Computed values

HSE06 at r2SCAN's lattice predicts that a N interstitial defect (N<sub>i</sub>) in zinc-blende gallium arsenide (charge 0, C2v symmetry) has a N-As bond distance at the defect in the 64-site cell with one k-point of 1.787 Å.